DFT results

* cubic ScAl (Pm$\bar{3}$m), dissolved Co, chemical potentials bounded by the elemental phases or spontaneous vacancy formation, competing compounds not considered: RPBE on r2SCAN geometries (remark: the same calculation in r2SCAN missed its lab check; may not be converged with the cell's size; this route is in doubt) equilibrium activation energy for diffusion by the Sc vacancy mechanism, relative to its most stable site (Sc-rich limit) 3.68 eV, Q (V_Sc mechanism, equilibrium, Al-rich, from the most stable site) 1.36 eV